Calculated properties

wurtzite Si0.5Ge0.5 in P63mc by SevenNet-l3i5 (machine-learned potential) => V/N 21.9 A^3/atom
KInS2(11-20) slab in R-3m, 7.8 Å film by r2SCAN+rVV10 => electron affinity (EA) 2.56 eV
Ag3PS4 in Pmn21 by DFT (PBE) (remark: doubtful: it includes the strain energy of another functional's geometry) => formation energy from the elements -0.18 eV atom⁻¹
Nb2W3Mo2 in C2/m by DFT-LDA => a-axis length 9.979 Å, length of lattice vector b 3.150 Å, c 7.068 Å, ρ 14.03 g/cm^3, average nearest-neighbor distance 2.717 Å, β angle of the conventional unit cell 98.25 °
brucite MgH2O2, freestanding sheet, 2 layers by HSE06@PBE => computed band gap 5.03 eV
Sn2SSe in Pmc21, sheet, 3 layers by HSE06@PBE (remark: doubtful) => electron affinity (EA) 3.55 eV
WIrO4 in Cmmm by DFT (PBEsol) (remark: without LO-TO splitting) => maximum zone-center phonon frequency (no LO-TO splitting) 748 1/cm
TiSi in Cmmm, Sb substituting for Si, 1 in 16 by r2SCAN meta-GGA => a-axis length 3.630 Å, length of lattice vector b 4.323 Å, c 3.795 Å, average distance from the dopant site to its 12 nearest neighbors 2.884 Å, relative change in volume per atom 3.198 %
ordered K0.5Rb0.5Au(110) slab in Fm-3m, 5.8 Å film by r2SCAN+rVV10 => electron affinity (EA) 2.28 eV
Ti3CN2 in I4/mmm by DFT (PBEsol) => density of states N(E) averaged over approximately EF ± 0.2 eV 0.345 states/eV per atom
NaLaNi4Si2 in P-6m2, neutral La_i defect, 32-atom cell by DFT-LDA => density of states N(E) averaged over approximately EF ± 0.4 eV 0.638 states/eV per atom
Bi3SbS3Te3, neutral V_S defect (next to 5 Bi and 1 Sb) in a sheet, 20-atom cell by HSE06@PBE (remark: doubtful) => ionization potential 4.86 eV